We ran r2SCAN on Te4 Th1 (space group P4/mcc) and found that its Q_LSP (−ε′/ε″) at 633 nm is 0.00, its R(633 nm) is 41 % and its visible light transmittance of a film 10 nm thick is 26 %. We ran r2SCAN on CaPd2Ge2 (space group I4/mmm) and found that its Q_LSP (−ε′/ε″) at 633 nm is 0.53, its R(633 nm) is 57 %, its visible light transmittance of a film 10 nm thick is 47 %, its polarization contrast in reflectance at 633 nm is 25 points and its intermediate-to-maximum principal plasma frequency ratio is 0.91.